Simulation summary

* initially bare GaN(10-10), after adsorbing 9.1 HBr per nm², reaction HBr(g) → HBr(surface, split or whole), 0.99 nm² cell: HSE06//r²SCAN+rVV10 (remark: not checked against measurements; a rebuilt layer, which a real surface needn't reach) coverage-averaged reaction energy, 0 → this coverage -2.03 eV, mean energy of reaction for raising the coverage from 6.1 per nm² to this value -0.64 eV
* N-covered Ru(10-10) at a coverage of 17.4 N atoms/nm², starting from the clean surface, reaction N(g) → N(surface), 0.92 nm² cell: r²SCAN+rVV10 (remark: this method missed its lab check; a rebuilt layer, which a real surface needn't reach; r2SCAN+rVV10's magnetism here may be an artefact) coverage-averaged reaction energy, 0 → this coverage -4.97 eV
* initially adsorbate-free β-Si3N4(0001) surface in a rearranged configuration, with N atoms replaced at an areal density of 2.7 nm⁻², each by 3 Br, reaction N(surface) + 3 HBr(g) → 3 Br(surface) + NH3(g), 1.50 nm² cell: RPBE//r²SCAN+rVV10 (remark: not checked against measurements; a rebuilt layer, which a real surface needn't reach; its edge-sharing tetrahedra may be unusually reactive) coverage-averaged reaction energy, 0 → this coverage -3.55 eV, mean energy of reaction for raising the coverage from 2.0 per nm² to this value 3.38 eV
* hydroxylated monoclinic ZrO2(001) surface bearing 7.5 bridging OH/nm², after 1.9 OH/nm² were substituted by Br, reaction OH(surface) + 1/2 Br2(g) → Br(surface) + 1/2 O2(g) + 1/2 H2(g), 1.07 nm² cell: rev-vdW-DF2//r²SCAN+rVV10 (remark: not checked against measurements) coverage-averaged reaction energy, 0 → this coverage 1.95 eV